Calculated properties

| Compound | Symmetry | Theory | Atomic volume [Å³/atom] |
|---|---|---|---|
| Ru₃CuAl₂ | No. 123 | HSEsol+SOC | 13 |